We ran r2SCAN on Ca2Ag (I4/mcm) and found that its lattice constant a is 7.480 Å and its lattice constant c is 6.664 Å.
We ran r2SCAN on Ni substituting for Pd (site 3 of 3) in Pd5Zn6 (C2/m) (1 in 15) and found that its lattice constant a is 7.194 Å, its lattice constant b is 12.87 Å, its lattice constant c is 4.309 Å, its mean distance from the doped site to its 14 nearest neighbours is 2.746 Å and its change in volume per atom is -0.855 %.
When Ca$_2$Pd$_9$Bi intermetallic (No. 123) is calculated with r2SCAN, the lattice constant a is 4.092 Å and the lattice constant c is 12.28 Å.
When Na on the Se site (Na$_\text{Se}$) (site 2 of 2) in rhombohedral indium(II) selenide (1 in 14) is calculated with r2SCAN+D3(BJ), the lattice constant a is 3.977 Å, the lattice constant c is 25.89 Å, the mean distance from the doped site to its 3 nearest neighbours is 2.923 Å and the change in volume per atom is -0.315 %.
We ran r2SCAN on Cs2InBiI6 (R-3) and found that its lattice constant a is 9.081 Å and its lattice constant c is 20.93 Å.
We ran r2SCAN on Ga on the Cd site (Ga$_\text{Cd}$) in ordered Cd$_{0.5}$Hg$_{0.5}$Te (No. 122) (1 in 8) and found that its lattice constant a is 6.613 Å, its lattice constant c is 12.93 Å, its mean distance from the doped site to its 4 nearest neighbours is 2.697 Å and its change in volume per atom is -0.199 %.
We ran r2SCAN on Mn on the Cu site (Mn$_\text{Cu}$) in sodium copper zirconium sulfide NaCuZrS$_3$ (No. 63) (1 in 6) and found that its lattice constant a is 3.709 Å, its lattice constant b is 13.00 Å, its lattice constant c is 9.841 Å, its mean distance from the doped site to its 4 nearest neighbours is 2.325 Å and its change in volume per atom is 0.935 %.
When the lutetium zirconium oxide Lu$_2$Zr$_2$O$_7$ (No. 12) is calculated with HSE06, the lattice constant a is 6.825 Å, the lattice constant b is 9.374 Å, the lattice constant c is 5.541 Å, the density is 6.135 g/cm³, the mean distance to the nearest neighbour is 2.011 Å and the β of the conventional cell is 100.3 °.
When Lu on the La site (Lu$_\text{La}$) (8-fold site) in monoclinic lanthanum monosilicate (1 in 8) is calculated with HSE06, the lattice constant a is 9.166 Å, the lattice constant b is 7.714 Å, the lattice constant c is 6.902 Å, the mean distance from the doped site to its 8 nearest neighbours is 2.420 Å and the change in volume per atom is -1.888 %.
When S substituting for Se (next to 2 Cd and 2 Zn) in Cd2Zn3Se2Te3 (Cm) (1 in 6) is calculated with r2SCAN, the lattice constant a is 14.23 Å, the lattice constant b is 4.318 Å, the lattice constant c is 10.54 Å, the mean distance from the doped site to its 4 nearest neighbours is 2.471 Å and the change in volume per atom is -0.886 %.
When P on the O site (P$_\text{O}$) in dilithium oxide (Li$_2$O) (No. 62) (1 in 16) is calculated with HSE06, the lattice constant a is 5.168 Å, the lattice constant b is 3.142 Å, the lattice constant c is 6.011 Å, the mean distance from the doped site to its 7 nearest neighbours is 2.338 Å and the change in volume per atom is 7.913 %.
When Mn on the Si site (Mn$_\text{Si}$) (site 2 of 2) in alpha-strontium metasilicate (1 in 6) is calculated with HSE06, the lattice constant a is 12.47 Å, the lattice constant b is 7.246 Å, the lattice constant c is 10.87 Å, the mean distance from the doped site to its 4 nearest neighbours is 1.769 Å and the change in volume per atom is 1.464 %.